HSE06 hybrid DFT gives an yttrium atom occupying a magnesium lattice site in monoclinic MgWO$_{4}$ (site fraction 1/4) (remark: doubtful: differences from other cells or methods may come from unequal k-meshes, smearings or other settings) a largest on-site spin moment of 0.425 μB.